Within r²SCAN+rVV10, ordered In0.75Al0.25As (P-43m, no. 215) is found to have a bulk modulus of 64 GPa.
AlSO5H (C2/c, no. 15) was studied in DFT-r2SCAN, where its volume equals 9.6 Å³ per atom.
Cu on Zn's site in Mg4ZnSe5 (R3m) was studied in r²SCAN+rVV10, against HSE06's band edges, where its defect's acceptor level, above the valence-band top equals 1.79 eV and its defect's deepest level, from the nearer band edge equals 1.26 eV.
The (01-12) surface of Zr2YN3 (P-3m1, no. 164) (slab: large) was studied in DFT-r2SCAN, where its adsorption energy of F by r2SCAN equals -2.649 eV.
Within derived from r²SCAN, and from the RPA on the lowest face (on RPBE's orbitals, with r²SCAN's relaxation), WTiB2 (Amm2, no. 38) is found to have a ratio of shear modulus times atomic spacing to surface energy by the RPA of 14.6.
Within DFT-r2SCAN, the (11-21) surface of NbSc2B6 (P6/mmm, no. 191) is found to have a surface energy of 2.84 J/m².
Within B3LYP, Al26InP27 (F-43m, no. 216) is found to have a calculated band gap of 2.97 eV.
Within DFT-r2SCAN, hafnium(IV) selenide (HfSe2) (Fd-3m, no. 227) is found to have an energy of formation of -1.54 eV per atom.
In16CdGe7Te32 (I-4, no. 82) was studied in DFT-PBEsol, where its density equals 5.54 g/cm³ and its energy above competing phases equals 79 meV/atom.
InPm2Te (Cmcm, no. 63) was studied in r²SCAN+rVV10 (remark: 4f moments left out), where its net moment equals 0.00 μB per atom.
Within r²SCAN+rVV10, Ga5Zn3Ba2 (P-4m2, no. 115) is found to have a net moment of 0.00 μB per atom.
Within r²SCAN+rVV10, GdFeO3-type lanthanum titanium trioxide is found to have a shear modulus of 73 GPa and a Young's modulus of 191 GPa.